Relaxed structures from a DFT study of Ni substituting for Ru at the coincidence interface of RuAl(110) with Ta-terminated WC-type TaN(0001)

They can include metastable forms and reference structures, such as a clean host or a free molecule. Learned potentials proposed many of the starting structures, and made any amorphous part.

A periodic cell (Al72N60NiRu71Ta80), relaxed in r2SCAN with the first 64 atoms held:
284
Lattice="5.9655 8.4365 0 -11.931 8.4365 0 0.6049 -0.4314 24.0188" pbc="T T T"
Ru -0.198 3.877 0.05
Ru 2.674 3.873 0.046
Ru -9.371 7.977 0.029
Ru 2.785 8.096 0.05
Ru 5.657 8.091 0.046
Ru -6.388 12.195 0.029
Ru -3.021 3.96 0.136
Ru -6.536 7.944 0.085
Ru -0.039 8.178 0.136
Ru -3.553 12.163 0.085
Al -7.869 5.762 0.229
Al -4.887 9.981 0.229
Al 1.196 1.733 0.281
Al -4.742 5.963 0.293
Al 4.179 5.951 0.281
Al -1.648 6.105 0.28
Al -1.759 10.181 0.293
Al 1.334 10.323 0.28
Al -1.744 1.773 0.514
Al 1.239 5.992 0.514
Al -7.832 10.123 0.498
Al -4.849 14.341 0.498
N -7.121 5.087 20.329
N -4.138 9.305 20.329
N 0.288 2.91 20.411
N 2.993 4.179 20.408
N -2.124 4.574 20.388
N 0.577 5.854 20.417
N -4.454 6.329 20.361
N -9.497 6.762 20.38
N 3.271 7.128 20.411
N -1.829 7.568 20.38
N -6.803 8.029 20.374
N 5.976 8.397 20.408
N 0.858 8.792 20.388
N -9.223 9.69 20.395
N 3.56 10.072 20.417
N -1.472 10.547 20.361
N -6.514 10.981 20.38
N 1.154 11.786 20.38
N -3.82 12.247 20.374
N -6.24 13.908 20.395
Ta -5.48 4.962 21.841
Ta -7.744 6.663 21.811
Ta -5.074 7.925 21.828
Ta -2.498 9.18 21.841
Ta -4.761 10.881 21.811
Ta -2.091 12.143 21.828
Ta -0.699 1.495 21.908
Ta 2.005 2.802 21.868
Ta -3.192 3.158 21.86
Ta -0.463 4.375 21.855
Ta 2.284 5.713 21.908
Ta -2.798 6.119 21.855
Ta 4.987 7.02 21.868
Ta -0.21 7.376 21.86
Ta -10.173 8.265 21.854
Ta 2.52 8.593 21.855
Ta -7.499 9.578 21.879
Ta 0.185 10.337 21.855
Ta -7.19 12.484 21.854
Ta -4.517 13.796 21.879
Ru -2.602 7.623 24.012
Ru 0.381 11.841 24.012
Al -4.736 3.881 2.289
Ru -6.281 5.931 2.284
Ru -3.241 5.972 2.32
Al -10.755 8.016 2.335
Al -4.774 8.022 2.27
Al -1.757 8.098 2.292
Ru -6.263 10.116 2.336
Ru -3.298 10.147 2.284
Ru -0.258 10.19 2.321
Al -7.772 12.235 2.335
Al -1.797 12.239 2.265
Ru -3.279 14.334 2.337
Ru -0.244 1.738 2.412
Al -1.72 3.861 2.39
Al 1.215 3.879 2.353
Ru -0.288 5.988 2.387
Ru 2.739 5.958 2.412
Al -7.814 8.029 2.362
Al 1.265 8.079 2.393
Al 4.193 8.096 2.358
Ru -9.307 10.162 2.392
Ru 2.695 10.206 2.385
Al -4.831 12.247 2.364
Ru -6.324 14.379 2.392
Al -4.765 5.937 4.436
Ru -9.259 8.042 4.436
Ru -6.248 8.035 4.412
Ru -3.271 8.047 4.415
Al -4.763 10.148 4.449
Al -1.784 10.156 4.436
Ru -6.277 12.261 4.439
Ru -3.266 12.254 4.416
Ru -0.294 12.268 4.402
Al -1.777 1.746 4.519
Al 1.193 1.736 4.541
Ru -3.267 3.85 4.454
Ru 2.695 3.84 4.462
Ru -0.28 3.857 4.473
Al -7.746 5.931 4.452
Al -1.782 5.958 4.508
Al 1.211 5.965 4.515
Al 4.174 5.958 4.539
Ru -0.285 8.068 4.451
Ru 2.698 8.081 4.486
Ru 5.676 8.059 4.462
Al -7.749 10.146 4.463
Al 1.203 10.179 4.508
Al -4.767 14.366 4.463
Al -4.779 3.826 6.525
Al -7.745 8.04 6.489
Al -4.763 8.032 6.531
Al -1.784 8.037 6.547
Al -4.764 12.261 6.497
Al -1.774 12.254 6.533
Ru -0.299 1.748 6.625
Al -1.776 3.849 6.582
Al 1.201 3.848 6.569
Ru -6.258 5.923 6.558
Ru -3.284 5.909 6.612
Ru -0.286 5.954 6.628
Ru 2.687 5.966 6.623
Al -10.719 8.067 6.552
Al 1.202 8.072 6.604
Al 4.178 8.076 6.573
Ru -6.253 10.148 6.564
Ru -3.28 10.143 6.555
Ru -9.214 10.172 6.582
Ru -0.297 10.152 6.592
Al -7.739 12.285 6.56
Ru -6.235 14.394 6.581
Ru -3.271 14.367 6.565
Ru 2.694 10.208 6.655
Ru -9.18 8.046 8.63
Ru -6.314 8.046 8.627
Al -1.843 10.134 8.646
Ru -6.199 12.267 8.635
Ru -3.315 12.256 8.628
Al 1.266 1.74 8.659
Ni -3.307 3.822 8.717
Ru -0.304 3.857 8.721
Ru 2.685 3.869 8.675
Al -7.749 5.897 8.672
Al -4.834 5.93 8.653
Al -1.794 5.911 8.742
Al 4.25 5.958 8.662
Ru -3.273 7.994 8.671
Ru -0.321 8.041 8.734
Ru 2.718 8.083 8.733
Ru 5.685 8.081 8.666
Al -4.772 10.118 8.676
Al 1.186 10.113 8.749
Al -7.729 10.198 8.688
Ru -0.233 12.221 8.683
Al -4.739 14.405 8.687
Al -1.766 1.754 8.755
Al 1.213 5.981 8.762
Al -4.828 7.995 10.515
Al -10.683 8.088 10.527
Al -1.836 12.226 10.511
Al -7.706 12.307 10.53
Al -1.778 3.831 10.737
Al 1.203 8.049 10.738
Al -7.734 8.055 10.743
Al -4.746 12.271 10.741
Al -4.876 3.643 10.807
Al 1.319 3.985 10.761
Al -1.897 7.869 10.786
Al 4.323 8.196 10.759
Ru -0.054 1.841 10.901
Ru -3.502 5.785 10.892
Ru 2.94 6.061 10.911
Ru -0.55 10.05 10.923
Ru -6.364 5.865 10.981
Ru -0.258 5.923 11.034
Ru -3.393 10.072 10.986
Ru 2.748 10.146 11.015
Ru -9.149 10.192 10.99
Ru -6.262 10.193 10.981
Ru -6.158 14.407 10.99
Ru -3.274 14.407 10.978
Ta -5.114 7.892 13.149
Ta -2.129 12.112 13.149
Ta -0.8 1.472 13.208
Ta 1.923 2.696 13.207
Ta -3.1 3.271 13.208
Ta -0.414 4.43 13.203
Ta -5.359 4.972 13.224
Ta 2.179 5.69 13.208
Ta -2.691 6.23 13.202
Ta -7.787 6.585 13.18
Ta 4.905 6.913 13.207
Ta -0.114 7.485 13.211
Ta -10.247 8.254 13.15
Ta 2.569 8.654 13.194
Ta -2.376 9.188 13.221
Ta -7.544 9.561 13.175
Ta 0.294 10.446 13.21
Ta -4.803 10.806 13.181
Ta -7.263 12.473 13.152
Ta -4.559 13.778 13.175
N 2.962 4.172 14.65
N -7.111 5.079 14.648
N -6.835 8.015 14.637
N 5.945 8.389 14.65
N -4.127 9.299 14.647
N -9.258 9.669 14.645
N -6.551 10.94 14.637
N -3.852 12.232 14.638
N -6.274 13.887 14.645
N -3.568 15.158 14.637
N 0.259 2.884 14.676
N -4.737 3.392 14.709
N -2.072 4.633 14.686
N 0.553 5.871 14.682
N -4.418 6.341 14.657
N 3.241 7.104 14.674
N -1.753 7.608 14.708
N 0.912 8.848 14.688
N 3.538 10.091 14.679
N -1.434 10.559 14.656
Ta -0.708 1.503 16.096
Ta 1.979 2.777 16.086
Ta -3.072 3.217 16.099
Ta -0.401 4.463 16.098
Ta -5.445 4.927 16.087
Ta 2.275 5.721 16.096
Ta -2.762 6.184 16.091
Ta -7.837 6.61 16.064
Ta 4.962 6.995 16.085
Ta -0.089 7.435 16.1
Ta -5.145 7.882 16.055
Ta -10.244 8.266 16.062
Ta 2.582 8.681 16.097
Ta -2.462 9.145 16.086
Ta -7.549 9.547 16.068
Ta 0.221 10.402 16.094
Ta -4.855 10.828 16.064
Ta -2.162 12.1 16.055
Ta -7.261 12.485 16.062
Ta -4.566 13.765 16.068
N 0.293 2.911 17.54
N 2.985 4.187 17.532
N -2.085 4.614 17.536
N -7.142 5.062 17.504
N 0.596 5.868 17.541
N -4.458 6.33 17.515
N 3.276 7.13 17.539
N -1.78 7.579 17.53
N -6.839 8.018 17.505
N 5.967 8.405 17.531
N 0.899 8.832 17.536
N -4.159 9.28 17.503
N -9.238 9.678 17.52
N 3.579 10.086 17.541
N -1.475 10.548 17.515
N -6.553 10.957 17.51
N 1.203 11.798 17.531
N -3.857 12.237 17.505
N -6.255 13.896 17.52
N -3.57 15.175 17.51
Ta -7.832 6.616 18.939
Ta -5.145 7.881 18.942
Ta -4.849 10.835 18.939
Ta -2.163 12.1 18.942
Ta -0.702 1.506 18.995
Ta 1.991 2.782 18.975
Ta -3.089 3.195 18.977
Ta -0.406 4.46 18.982
Ta -5.452 4.919 18.954
Ta 2.281 5.724 18.995
Ta -2.78 6.162 18.966
Ta 4.974 7 18.975
Ta -0.106 7.413 18.977
Ta -10.229 8.284 18.963
Ta 2.577 8.678 18.981
Ta -2.469 9.138 18.953
Ta -7.535 9.562 18.967
Ta 0.203 10.381 18.966
Ta -7.246 12.502 18.963
Ta -4.552 13.781 18.967

A periodic cell (Al72N60NiRu71Ta80), relaxed in r2SCAN with the first 64 atoms held:
284
Lattice="5.9655 8.4365 0 -11.931 8.4365 0 0.6049 -0.4314 24.0188" pbc="T T T"
Ru -0.198 3.877 0.05
Ru 2.674 3.873 0.046
Ru -9.371 7.977 0.029
Ru 2.785 8.096 0.05
Ru 5.657 8.091 0.046
Ru -6.388 12.195 0.029
Ru -3.021 3.96 0.136
Ru -6.536 7.944 0.085
Ru -0.039 8.178 0.136
Ru -3.553 12.163 0.085
Al -7.869 5.762 0.229
Al -4.887 9.981 0.229
Al 1.196 1.733 0.281
Al -4.742 5.963 0.293
Al 4.179 5.951 0.281
Al -1.648 6.105 0.28
Al -1.759 10.181 0.293
Al 1.334 10.323 0.28
Al -1.744 1.773 0.514
Al 1.239 5.992 0.514
Al -7.832 10.123 0.498
Al -4.849 14.341 0.498
N -7.121 5.087 20.329
N -4.138 9.305 20.329
N 0.288 2.91 20.411
N 2.993 4.179 20.408
N -2.124 4.574 20.388
N 0.577 5.854 20.417
N -4.454 6.329 20.361
N -9.497 6.762 20.38
N 3.271 7.128 20.411
N -1.829 7.568 20.38
N -6.803 8.029 20.374
N 5.976 8.397 20.408
N 0.858 8.792 20.388
N -9.223 9.69 20.395
N 3.56 10.072 20.417
N -1.472 10.547 20.361
N -6.514 10.981 20.38
N 1.154 11.786 20.38
N -3.82 12.247 20.374
N -6.24 13.908 20.395
Ta -5.48 4.962 21.841
Ta -7.744 6.663 21.811
Ta -5.074 7.925 21.828
Ta -2.498 9.18 21.841
Ta -4.761 10.881 21.811
Ta -2.091 12.143 21.828
Ta -0.699 1.495 21.908
Ta 2.005 2.802 21.868
Ta -3.192 3.158 21.86
Ta -0.463 4.375 21.855
Ta 2.284 5.713 21.908
Ta -2.798 6.119 21.855
Ta 4.987 7.02 21.868
Ta -0.21 7.376 21.86
Ta -10.173 8.265 21.854
Ta 2.52 8.593 21.855
Ta -7.499 9.578 21.879
Ta 0.185 10.337 21.855
Ta -7.19 12.484 21.854
Ta -4.517 13.796 21.879
Ru -2.602 7.623 24.012
Ru 0.381 11.841 24.012
Al -4.739 3.88 2.29
Ru -6.281 5.932 2.283
Ru -3.242 5.972 2.32
Al -10.754 8.018 2.338
Al -4.775 8.022 2.27
Al -1.756 8.1 2.289
Ru -6.262 10.117 2.337
Ru -3.299 10.151 2.283
Ru -0.259 10.192 2.321
Al -7.775 12.235 2.334
Al -1.793 12.242 2.27
Ru -3.28 14.339 2.338
Ru -0.244 1.738 2.411
Al -1.722 3.861 2.388
Al 1.211 3.879 2.357
Ru -0.288 5.988 2.387
Ru 2.739 5.956 2.411
Al -7.817 8.031 2.364
Al 1.264 8.079 2.393
Al 4.192 8.097 2.361
Ru -9.308 10.163 2.39
Ru 2.695 10.203 2.388
Al -4.83 12.249 2.359
Ru -6.326 14.382 2.393
Al -7.75 5.933 4.449
Al -4.767 5.942 4.434
Ru -9.259 8.05 4.443
Ru -6.253 8.037 4.412
Ru -3.271 8.052 4.412
Al -4.766 10.15 4.449
Al -1.784 10.16 4.433
Ru -6.273 12.264 4.428
Ru -3.267 12.256 4.412
Ru -0.288 12.27 4.415
Al -1.775 1.741 4.517
Al 1.192 1.738 4.541
Ru -3.27 3.85 4.455
Ru 2.691 3.84 4.465
Ru -0.292 3.857 4.475
Al -1.782 5.96 4.506
Al 1.209 5.96 4.518
Al 4.171 5.956 4.544
Ru -0.286 8.068 4.453
Ru 2.694 8.071 4.489
Ru 5.675 8.059 4.462
Al -7.751 10.152 4.465
Al 1.203 10.176 4.505
Al -4.767 14.37 4.465
Al -4.768 8.04 6.528
Al -1.784 8.041 6.55
Al -7.753 8.052 6.496
Al -7.732 12.286 6.533
Al -4.769 12.263 6.489
Al -1.788 12.257 6.535
Ru -0.292 1.748 6.626
Al -4.766 3.823 6.556
Al -1.783 3.849 6.603
Al 1.193 3.85 6.558
Ru -6.267 5.928 6.553
Ru -3.284 5.935 6.59
Ru -0.283 5.956 6.628
Al -10.72 8.071 6.557
Al 1.2 8.061 6.607
Al 4.18 8.061 6.571
Ru -3.283 10.145 6.552
Ru -9.221 10.203 6.604
Ru -6.26 10.156 6.565
Ru -0.3 10.151 6.588
Ru 2.698 10.172 6.629
Ru -6.238 14.389 6.585
Ru -3.274 14.374 6.565
Ru 2.684 5.929 6.651
Ni 2.7 3.873 8.643
Al -4.835 5.911 8.646
Ru -6.313 8.034 8.623
Ru -9.19 8.06 8.64
Al -1.86 10.141 8.644
Ru -6.249 12.269 8.624
Ru -3.351 12.261 8.631
Al 1.269 1.748 8.67
Ru -3.288 3.831 8.745
Ru -0.213 3.869 8.721
Al -7.767 5.899 8.673
Al -1.785 5.914 8.748
Al 4.253 5.983 8.661
Ru -3.277 8 8.671
Ru -0.322 8.058 8.743
Ru 2.718 8.081 8.73
Ru 5.679 8.095 8.668
Al -4.783 10.118 8.671
Al 1.189 10.137 8.748
Al -7.722 10.176 8.681
Ru -0.298 12.221 8.675
Al -4.75 14.414 8.685
Al -1.756 1.775 8.764
Al 1.214 6.001 8.76
Al -4.841 8.01 10.513
Al -10.7 8.087 10.534
Al -1.868 12.231 10.513
Al -7.736 12.308 10.51
Al -1.752 3.854 10.738
Al 1.34 3.978 10.749
Al -7.735 8.053 10.741
Al 1.213 8.08 10.743
Al -4.772 12.274 10.738
Al -4.883 3.645 10.786
Al -1.899 7.861 10.789
Al 4.311 8.199 10.763
Ru -0.039 1.847 10.908
Ru -3.554 5.833 10.93
Ru 2.924 6.039 10.891
Ru -0.578 10.057 10.931
Ru -6.385 5.856 10.989
Ru -0.208 5.934 11.036
Ru -3.408 10.08 10.989
Ru -9.144 10.205 10.968
Ru -6.276 10.196 10.968
Ru 2.764 10.157 11.043
Ru -6.179 14.403 10.975
Ru -3.29 14.416 10.979
Ta -5.111 7.897 13.148
Ta -2.126 12.114 13.149
Ta -7.267 12.471 13.14
Ta -0.802 1.469 13.21
Ta 1.921 2.698 13.206
Ta -3.09 3.265 13.209
Ta -0.41 4.427 13.204
Ta -5.356 4.971 13.22
Ta 2.179 5.691 13.206
Ta -2.684 6.226 13.207
Ta -7.787 6.587 13.179
Ta 4.91 6.911 13.206
Ta -0.109 7.484 13.21
Ta -10.247 8.256 13.152
Ta 2.57 8.647 13.207
Ta -2.373 9.19 13.22
Ta -7.543 9.562 13.174
Ta 0.298 10.444 13.207
Ta -4.807 10.804 13.178
Ta -4.562 13.78 13.173
N 2.961 4.171 14.648
N -7.108 5.081 14.647
N -6.835 8.015 14.636
N -4.126 9.299 14.646
N -9.257 9.67 14.644
N -6.552 10.94 14.633
N -3.852 12.232 14.635
N -6.275 13.885 14.643
N -3.568 15.158 14.635
N 0.261 2.883 14.678
N -4.734 3.391 14.709
N -2.068 4.629 14.691
N 0.556 5.871 14.681
N -4.415 6.341 14.653
N 3.244 7.101 14.676
N -1.752 7.609 14.709
N 5.946 8.389 14.651
N 0.914 8.848 14.691
N 3.539 10.089 14.682
N -1.432 10.559 14.654
Ta -0.706 1.502 16.098
Ta 1.98 2.776 16.085
Ta -3.071 3.217 16.101
Ta -0.399 4.462 16.099
Ta -5.444 4.927 16.085
Ta 2.276 5.72 16.096
Ta -2.761 6.184 16.093
Ta -7.837 6.609 16.063
Ta 4.963 6.993 16.085
Ta -0.088 7.435 16.101
Ta -5.144 7.882 16.054
Ta -10.243 8.265 16.062
Ta 2.583 8.68 16.1
Ta -2.461 9.145 16.085
Ta -7.548 9.546 16.067
Ta 0.221 10.402 16.093
Ta -4.854 10.828 16.062
Ta -2.162 12.1 16.054
Ta -7.261 12.484 16.059
Ta -4.565 13.764 16.067
N 0.294 2.911 17.54
N 2.985 4.186 17.531
N -2.084 4.613 17.537
N -7.142 5.062 17.503
N 0.597 5.868 17.542
N -4.457 6.33 17.514
N 3.277 7.129 17.54
N -1.779 7.58 17.531
N -6.839 8.018 17.504
N 5.968 8.404 17.532
N 0.899 8.831 17.537
N -4.159 9.28 17.503
N -9.237 9.677 17.52
N 3.58 10.086 17.542
N -1.474 10.548 17.514
N -6.553 10.957 17.509
N 1.204 11.798 17.531
N -3.856 12.236 17.504
N -6.255 13.895 17.519
N -3.57 15.174 17.509
Ta -7.832 6.616 18.939
Ta -5.145 7.881 18.942
Ta -4.849 10.835 18.939
Ta -2.162 12.1 18.942
Ta -0.701 1.506 18.996
Ta 1.992 2.782 18.975
Ta -3.088 3.194 18.977
Ta -0.405 4.46 18.982
Ta -5.451 4.919 18.953
Ta 2.282 5.724 18.995
Ta -2.78 6.163 18.966
Ta 4.975 6.999 18.975
Ta -0.106 7.413 18.977
Ta -10.229 8.283 18.963
Ta 2.578 8.678 18.982
Ta -2.469 9.137 18.953
Ta -7.535 9.562 18.967
Ta 0.203 10.381 18.966
Ta -7.246 12.501 18.963
Ta -4.552 13.78 18.967

A periodic cell (Al72N60NiRu71Ta80), relaxed in r2SCAN with the first 64 atoms held:
284
Lattice="5.9655 8.4365 0 -11.931 8.4365 0 0.6049 -0.4314 24.0188" pbc="T T T"
Ru -0.198 3.877 0.05
Ru 2.674 3.873 0.046
Ru -9.371 7.977 0.029
Ru 2.785 8.096 0.05
Ru 5.657 8.091 0.046
Ru -6.388 12.195 0.029
Ru -3.021 3.96 0.136
Ru -6.536 7.944 0.085
Ru -0.039 8.178 0.136
Ru -3.553 12.163 0.085
Al -7.869 5.762 0.229
Al -4.887 9.981 0.229
Al 1.196 1.733 0.281
Al -4.742 5.963 0.293
Al 4.179 5.951 0.281
Al -1.648 6.105 0.28
Al -1.759 10.181 0.293
Al 1.334 10.323 0.28
Al -1.744 1.773 0.514
Al 1.239 5.992 0.514
Al -7.832 10.123 0.498
Al -4.849 14.341 0.498
N -7.121 5.087 20.329
N -4.138 9.305 20.329
N 0.288 2.91 20.411
N 2.993 4.179 20.408
N -2.124 4.574 20.388
N 0.577 5.854 20.417
N -4.454 6.329 20.361
N -9.497 6.762 20.38
N 3.271 7.128 20.411
N -1.829 7.568 20.38
N -6.803 8.029 20.374
N 5.976 8.397 20.408
N 0.858 8.792 20.388
N -9.223 9.69 20.395
N 3.56 10.072 20.417
N -1.472 10.547 20.361
N -6.514 10.981 20.38
N 1.154 11.786 20.38
N -3.82 12.247 20.374
N -6.24 13.908 20.395
Ta -5.48 4.962 21.841
Ta -7.744 6.663 21.811
Ta -5.074 7.925 21.828
Ta -2.498 9.18 21.841
Ta -4.761 10.881 21.811
Ta -2.091 12.143 21.828
Ta -0.699 1.495 21.908
Ta 2.005 2.802 21.868
Ta -3.192 3.158 21.86
Ta -0.463 4.375 21.855
Ta 2.284 5.713 21.908
Ta -2.798 6.119 21.855
Ta 4.987 7.02 21.868
Ta -0.21 7.376 21.86
Ta -10.173 8.265 21.854
Ta 2.52 8.593 21.855
Ta -7.499 9.578 21.879
Ta 0.185 10.337 21.855
Ta -7.19 12.484 21.854
Ta -4.517 13.796 21.879
Ru -2.602 7.623 24.012
Ru 0.381 11.841 24.012
Al -4.738 3.883 2.293
Ru -6.282 5.932 2.285
Ru -3.243 5.975 2.32
Al -10.757 8.016 2.334
Al -4.774 8.023 2.269
Al -1.759 8.101 2.289
Ru -6.264 10.117 2.337
Ru -3.3 10.151 2.282
Ru -0.26 10.193 2.321
Al -7.773 12.236 2.334
Al -1.795 12.241 2.273
Ru -3.282 14.331 2.338
Ru -0.244 1.74 2.411
Al -1.723 3.863 2.394
Al 1.209 3.88 2.357
Ru -0.29 5.99 2.387
Ru 2.738 5.959 2.411
Al -7.824 8.028 2.357
Al 1.267 8.083 2.386
Al 4.192 8.099 2.358
Ru -9.31 10.164 2.391
Ru 2.694 10.211 2.387
Al -4.833 12.248 2.365
Ru -6.327 14.382 2.392
Al -4.765 5.945 4.441
Ru -9.265 8.045 4.438
Ru -6.261 8.036 4.4
Ru -3.272 8.055 4.416
Ru -0.282 8.071 4.444
Al -1.785 10.161 4.436
Ru -6.28 12.264 4.438
Ru -3.272 12.25 4.419
Ru -0.291 12.273 4.414
Al -1.779 1.749 4.513
Al 1.19 1.741 4.539
Ru 2.691 3.844 4.46
Ru -3.271 3.858 4.46
Ru -0.289 3.862 4.482
Al -7.754 5.929 4.451
Al -1.787 5.964 4.509
Al 1.206 5.964 4.515
Al 4.172 5.959 4.54
Ru 2.694 8.079 4.484
Ru 5.674 8.062 4.463
Al -4.769 10.148 4.451
Al -7.754 10.15 4.463
Al 1.199 10.185 4.506
Al -4.769 14.366 4.463
Al -7.751 8.045 6.489
Al -4.785 8.039 6.5
Al -1.775 8.048 6.534
Al -4.767 12.258 6.495
Al -1.793 12.256 6.531
Ru -0.302 1.754 6.62
Al -4.764 3.836 6.551
Al -1.796 3.861 6.606
Al 1.198 3.855 6.569
Ru -6.267 5.931 6.557
Ru -3.282 5.976 6.623
Ru -0.293 5.963 6.629
Ru 2.682 5.971 6.623
Al -10.723 8.072 6.56
Al 1.186 8.073 6.604
Al 4.18 8.073 6.575
Ru -3.286 10.118 6.574
Ru -9.22 10.177 6.582
Ru -6.258 10.15 6.566
Ru -0.309 10.157 6.594
Ru 2.693 10.181 6.627
Al -7.743 12.288 6.554
Ru -6.237 14.394 6.582
Ru -3.279 14.37 6.565
Al -4.844 5.902 8.647
Ru -6.276 8.042 8.62
Ni -3.287 8.008 8.642
Ru -9.174 8.053 8.636
Ru -6.211 12.279 8.63
Ru -3.336 12.253 8.632
Al 1.269 1.744 8.66
Ru -3.306 3.836 8.746
Ru -0.265 3.862 8.725
Ru 2.69 3.879 8.671
Al -7.762 5.903 8.671
Al -1.798 5.91 8.749
Al 4.244 5.973 8.662
Ru -0.38 8.05 8.74
Ru 2.701 8.087 8.729
Ru 5.677 8.095 8.674
Al -4.789 10.139 8.669
Al -1.86 10.139 8.655
Al 1.176 10.132 8.748
Al -7.728 10.198 8.685
Ru -0.3 12.22 8.668
Al -4.744 14.418 8.687
Al -1.77 1.77 8.761
Al 1.205 5.995 8.762
Al -4.81 8.009 10.492
Al -10.683 8.096 10.529
Al -1.854 12.237 10.515
Al -7.709 12.317 10.53
Al -1.766 3.849 10.742
Al -7.729 8.057 10.738
Al 1.196 8.077 10.736
Al -4.763 12.278 10.742
Al -4.888 3.655 10.786
Al 1.327 4.002 10.769
Al -1.92 7.879 10.782
Al 4.313 8.216 10.766
Ru -0.038 1.852 10.914
Ru -3.539 5.853 10.912
Ru 2.936 6.077 10.913
Ru -0.578 10.058 10.93
Ru -6.371 5.871 10.976
Ru -0.256 5.948 11.034
Ru -3.405 10.066 10.961
Ru -9.141 10.197 10.989
Ru -6.26 10.191 10.969
Ru 2.744 10.162 11.041
Ru -6.163 14.418 10.99
Ru -3.28 14.412 10.979
Ta -5.103 7.896 13.14
Ta -2.129 12.111 13.148
Ta -0.802 1.468 13.21
Ta 1.924 2.692 13.207
Ta -3.092 3.264 13.211
Ta -0.413 4.424 13.205
Ta -5.355 4.973 13.219
Ta 2.181 5.685 13.21
Ta -2.682 6.224 13.206
Ta -7.783 6.585 13.177
Ta 4.904 6.911 13.208
Ta -0.111 7.482 13.21
Ta -10.245 8.253 13.151
Ta 2.569 8.642 13.202
Ta -2.37 9.19 13.222
Ta -7.538 9.562 13.172
Ta 0.299 10.444 13.208
Ta -4.798 10.804 13.178
Ta -7.261 12.471 13.15
Ta -4.558 13.778 13.175
N -7.107 5.079 14.645
N -6.83 8.013 14.632
N -4.124 9.298 14.645
N -9.254 9.667 14.645
N -6.547 10.938 14.635
N -3.851 12.232 14.637
N -6.272 13.886 14.646
N -3.565 15.157 14.636
N 0.261 2.881 14.678
N -4.734 3.39 14.709
N 2.965 4.169 14.651
N -2.067 4.628 14.691
N 0.556 5.868 14.683
N -4.413 6.341 14.652
N 3.243 7.1 14.678
N -1.751 7.609 14.708
N 5.947 8.387 14.651
N 0.914 8.847 14.691
N 3.538 10.088 14.682
N -1.43 10.557 14.655
Ta -0.706 1.501 16.098
Ta 1.981 2.774 16.086
Ta -3.07 3.216 16.101
Ta -0.399 4.46 16.1
Ta -5.442 4.926 16.085
Ta 2.277 5.719 16.098
Ta -2.761 6.183 16.092
Ta -7.835 6.609 16.061
Ta 4.964 6.993 16.086
Ta -0.088 7.434 16.101
Ta -5.143 7.881 16.052
Ta -10.242 8.265 16.061
Ta 2.583 8.679 16.099
Ta -2.46 9.144 16.085
Ta -7.546 9.545 16.066
Ta 0.222 10.401 16.093
Ta -4.852 10.827 16.062
Ta -2.16 12.099 16.054
Ta -7.259 12.483 16.062
Ta -4.564 13.764 16.068
N 0.295 2.91 17.54
N 2.986 4.185 17.532
N -2.083 4.613 17.537
N -7.141 5.061 17.503
N 0.597 5.867 17.542
N -4.457 6.33 17.513
N -9.534 6.738 17.509
N 3.277 7.128 17.54
N -1.779 7.579 17.531
N -6.838 8.018 17.503
N 5.969 8.403 17.532
N 0.899 8.831 17.537
N -4.158 9.28 17.502
N -9.236 9.676 17.52
N 3.58 10.085 17.542
N -1.474 10.548 17.514
N -6.551 10.956 17.509
N 1.204 11.797 17.531
N -3.855 12.236 17.505
N -6.254 13.895 17.52
Ta -7.831 6.616 18.939
Ta -5.145 7.881 18.941
Ta -4.848 10.834 18.939
Ta -2.162 12.099 18.942
Ta -0.701 1.505 18.995
Ta 1.992 2.781 18.975
Ta -3.088 3.194 18.977
Ta -0.405 4.459 18.982
Ta -5.451 4.919 18.953
Ta 2.282 5.723 18.995
Ta -2.78 6.162 18.966
Ta 4.975 6.999 18.975
Ta -0.105 7.412 18.977
Ta -10.228 8.283 18.963
Ta 2.578 8.677 18.982
Ta -2.468 9.137 18.953
Ta -7.534 9.562 18.966
Ta 0.203 10.38 18.966
Ta -7.245 12.501 18.963
Ta -4.551 13.78 18.967
